Calculated properties

[DFT-PBE] Bi2Te3, neutral Te vacancy (6-fold site) in a sheet, 35-atom cell, Bi-rich (remark: doubtful: it includes the strain energy of another functional's geometry): formation energy E_f = 1.47 eV
[DFT-PBE] HfTaO4 in R-3m, (11-20) surface, 3.5 Å film: work function φ = 2.78 eV
[DFT (LDA)] As1 P3 in R-3m, #166 (remark: doubtful: differences from other cells or methods may come from unequal k-meshes, smearings or other settings): bulk modulus B_0 = 65 GPa
[PET-OMAD-S (machine-learned potential)] Bi1 Si15 in P-1, #2, close pair: pair association energy (negative favors association) = 0.193 eV
[DFT-PBE] S3 Se1 Sn1 V1, atomically thin sheet: spin polarization near E_F = 46.11 %, largest local magnetic moment (spin contribution) = 0.761 μB
[PBE+D3(BJ)] S4 Se2 W3 in Cm, #8: ΔH_f = -0.83 eV/atom
[HSE06@PBE] Bi1 Sb1 Te3 in R3m, #160, atomically thin sheet, 2 layers (remark: doubtful): valence band maximum below the vacuum level = 4.90 eV
[DFT-HSE06] C2 Hf1 Si1 in P3m1, #156: calculated largest E_g near the Fermi energy = 1.516 eV, calculated E_gap (HOMO-LUMO) = 1.516 eV
[r2SCAN+D3(BJ)] I2 Te2 Th1 in C2/m, #12: mean interlayer d-spacing = 7.291 Å
[DFT-PBEsol] As2 Co1 Ni1 in P-3m1, #164, (11-20) surface, 7.2 Å film: calculated band gap E_g = 0.00 eV
[DFT-PBE] Al3 As2 P1 in I-4m2, #119, (100) surface, 10.0 Å film: γ_surf = 0.77 J m⁻²
[DFT-PBEsol] Mo1 Si6 W2 in C2/m, #12, (100) surface, 5.9 Å film: work function φ = 4.98 eV
[WC] Cd1 Mg3 Se1 Te3 in Pmm2, #25, Ga_Mg (next to 1 Se and 3 Te), 1 in 12 (remark: doubtful: it includes the strain energy of another functional's geometry): substitution energy E_sub = 2.02 eV
[DFT-PBE] beta-Co, (110) surface, 3.7 Å film: work function φ = 3.19 eV; vs observed: Co (fcc, Fm-3m): work function = 5 eV
[DFT-PBEsol] 4H-SiC in P63mc, #186, (10-10) surface, 10.7 Å film, hydrogen-capped: electron affinity = 2.53 eV
[DFT-PBE] S1 Se1 Zr1, atomically thin sheet: valence band maximum below the vacuum level = 5.97 eV